Simulation summary

VMoSi4C6 in P3m1 | PET-OMat-S (machine-learned potential) (remark: without LO-TO splitting) | ω_max(Γ) 799 cm^-1
strontium calcium hafnium nitride (SrCaHf2N4) in P4mm | DFT (PBEsol) (remark: without LO-TO splitting) | ω_max(Γ) 743 cm^-1
Mn2Fe2HfZrSi4 in C222, [010]–[001] shear strain: +5.4% | DFT (PBEsol) (remark: without LO-TO splitting) | ω_max(Γ) 513 cm^-1
Mg-La-Ag-Al compound MgLaAg2Al in I-4m2, in the unit cell of MgLaCu2Al | DFT (r2SCAN) (remark: without LO-TO splitting) | ω_max(Γ) 325 cm^-1
yttrium indium gallium nitride (YIn3GaN5) in R3m | PET-OMat-S (machine-learned potential) (remark: without LO-TO splitting) | ω_max(Γ) 614 cm^-1
Ta2Si3C5 in P3m1, uniaxially strained by -2.25% along [0001], zero transverse strain | DFT (PBEsol) (remark: without LO-TO splitting) | ω_max(Γ) 835 cm^-1
Hg2Zn3S2Se3 in R3m | PET-OMat-S (machine-learned potential) (remark: without LO-TO splitting) | ω_max(Γ) 300 cm^-1
Li2TeBr4I2 in I4/m | DFT (PBEsol) (remark: without LO-TO splitting) | ω_max(Γ) 230 cm^-1
GeSi11C2 in R3m, -2.4% uniaxial strain along [0001], other dimensions held | SevenNet-0 (machine-learned potential) (remark: without LO-TO splitting) | ω_max(Γ) 701 cm^-1
Cd-Rh-Ni-In compound CdRhNiIn in F-43m | MACE-MPA-0 (machine-learned potential) (remark: without LO-TO splitting) | ω_max(Γ) 167 cm^-1
Ni-Cu-In compound NiCu2In4 in R-3m, under biaxial strain of +3% in the (0001) plane | DFT (r2SCAN) (remark: without LO-TO splitting) | ω_max(Γ) 249 cm^-1
Ga2AlP3 in C2221 | DFT (r2SCAN) (remark: without LO-TO splitting) | ω_max(Γ) 447 cm^-1
Ba2GeSe4 in P2_1/m | DFT (PBEsol) (remark: without LO-TO splitting) | ω_max(Γ) 285 cm^-1
Cd3Zn2S4Se in R3m, -1.5% uniaxial strain along [11-20] | Stillinger-Weber (force field) (remark: without LO-TO splitting) | ω_max(Γ) 446 cm^-1
ZnGa2SeSTe2 in P1, -3% biaxial strain in the (100) plane | DFT (PBEsol) (remark: without LO-TO splitting) | ω_max(Γ) 329 cm^-1
scandium hafnium vanadium phosphide (ScHfV2P2) in I4mm | PET-OMAD-S (machine-learned potential) (remark: without LO-TO splitting) | ω_max(Γ) 365 cm^-1
NaSrZnBi in F-43m | DFT (LDA) (remark: without LO-TO splitting) | ω_max(Γ) 144 cm^-1
WMo2AlC2 in P63/mmc | DFT (PBEsol) (remark: without LO-TO splitting) | ω_max(Γ) 666 cm^-1
magnesium palladium antimonide (Mg2Pd3Sb) in P-3m1, (0001) in-plane biaxial strain of +2.4%, no out-of-plane cell relaxation | DFT (PBEsol) (remark: without LO-TO splitting) | ω_max(Γ) 253 cm^-1
Ca3BiBrCl2 in P4/mmm | rVV10 (remark: without LO-TO splitting) | ω_max(Γ) 256 cm^-1
Pd-Al compound Pd2Al in I4/mmm | DFT (r2SCAN) (remark: without LO-TO splitting) | ω_max(Γ) 317 cm^-1
Ge5SSe2Te2 in R3m | PET-OMat-S (machine-learned potential) (remark: without LO-TO splitting) | ω_max(Γ) 237 cm^-1
dibarium nitride (Ba2N) in P4/nmm, in the unit cell of Ba2O | hybrid DFT (HSE06) (remark: without LO-TO splitting) | ω_max(Γ) 519 cm^-1
CsAsSTe in R3m | DFT (PBEsol) (remark: without LO-TO splitting) | ω_max(Γ) 235 cm^-1